DFT results

Calculations on CeB3C3 (space group No. 160) with r²SCAN (remark: doubtful) yield a ΔHf of -0.20 eV atom⁻¹. Calculations on zinc-blende GeC with LDA yield a ΔHf of 0.38 eV atom⁻¹. Calculations on GeS (space group No. 216) with optB88-vdW yield a ΔHf of -0.14 eV atom⁻¹. In the lab, GeS (orthorhombic, Pnma) shows a formation enthalpy of -69 kJ/mol. Calculations on the hafnium manganese lead silicide HfMnPb2Si2 (space group No. 12) with optB88-vdW (remark: doubtful: it includes the strain energy of another functional's geometry) yield a ΔHf of 0.29 eV atom⁻¹.